Calculated properties

AlGa (R-3m) by r²SCAN (remark: doubtful) → unit-cell parameter c 13.36 Å
Ba5AuZn4 intermetallic (P4/mmm, #123), under uniaxial strain of -0.75% in the [100] direction by r²SCAN → unit-cell parameter c 20.59 Å, density 5.713 g/cm3, ⟨d_NN⟩ 3.495 Å, shortest bond length from Au to its first coordination sphere 3.464 Å, maximum distance from Au to its first-shell neighbors 3.464 Å, average lateral strain 0.188 %
Co2CuIn2 intermetallic (I4/mmm, #139), under uniaxial strain of -2.4% in the [100] direction by GGA-PBEsol → unit-cell parameter c 16.60 Å, density 9.371 g/cm3, ⟨d_NN⟩ 2.606 Å, shortest bond length from Co to its first coordination sphere 2.418 Å, maximum distance from Co to its first-shell neighbors 3.015 Å, average lateral strain 1.123 %
Hg1 S2 Te2 Zn3 (R3m, #160) by r²SCAN (remark: doubtful: two programs disagree under PBEsol) → unit-cell parameter c 41.19 Å